Calculated properties

| Compound | Symmetry | Case | Functional | Remark | Result |
|---|---|---|---|---|---|
| Li2KF3 | I4/mmm | fixed RbLi2F3 cell | evGW@r2SCAN | - | calculated minimum direct energy gap 12.68 eV |
| CN | Pnnm | +2.4% biaxial strain in the (010) plane, other dimensions held | HSE06 | doubtful: the cell may not be fully relaxed | calculated minimum direct energy gap 5.447 eV |
| ordered Si$_{0.5}$Ge$_{0.25}$Sn$_{0.25}$ | R3m | under biaxial strain of +2.4% in the (0001) plane | HSE06 | - | calculated minimum direct energy gap 0.301 eV |
| Br$_{3}$HgLi | C2/m | under biaxial strain of +0.5% in the (001) plane | HSE06+D3(BJ) | - | calculated minimum direct energy gap 3.023 eV; strain energy 0.126 meV per atom; average in-plane stress (σ$_{xx}$ + σ$_{yy}$)/2 (tensile > 0) 0.143 GPa |
| AlTe | R-3m | -0.75% biaxial strain in the (0001) plane | r2SCAN+D3(BJ) | - | calculated minimum direct energy gap 2.249 eV |
| AgCu$_{2}$PS$_{4}$ | Pmn2$_{1}$ | - | evGW@r2SCAN | - | calculated minimum direct energy gap 2.307 eV |
| Ag$_{2}$Cl$_{6}$Ti | R-3 | at the lattice parameters of Ag$_{2}$ZrCl$_{6}$ | HSE06 | - | calculated minimum direct energy gap 2.782 eV |
| Cd4HgSSe4 | R3m | +0.8% biaxial strain in the (0001) plane | DD-r2SCANH | - | calculated minimum direct energy gap 1.139 eV |
| Pt$_{2}$S$_{2}$Se$_{4}$Zr | P3m1 | - | r2SCAN+rVV10 | - | calculated minimum direct energy gap 0.902 eV |
| Cs$_{2}$H$_{4}$Mg | I4/mmm | - | PBEsol+SOC | - | calculated minimum direct energy gap 3.112 eV |
| Mg2CdHgTe4 | P3m1 | +2% biaxial strain in the (0001) plane, other dimensions held | DD-r2SCANH | - | calculated minimum direct energy gap 1.245 eV |
| Cd$_{6}$S$_{2}$Se$_{3}$Te | P3m1 | - | PBE0 | - | calculated minimum direct energy gap 1.486 eV |
| ordered Ge$_{0.375}$Si$_{0.625}$ | R3m | - | HSE06 | - | calculated minimum direct energy gap 1.458 eV |
| ordered Al$_{0.5}$Ga$_{0.5}$P$_{0.25}$As$_{0.75}$ | Pmm2 | - | r2SCAN | - | calculated minimum direct energy gap 1.692 eV |
| CsNaLiTaS4 | I-4 | at 4 GPa | SCAN0 | - | calculated minimum direct energy gap 4.606 eV |
| Cl$_{6}$In$_{2}$MgPb | R3 | - | DD-RSH-CAM | - | calculated minimum direct energy gap 4.936 eV |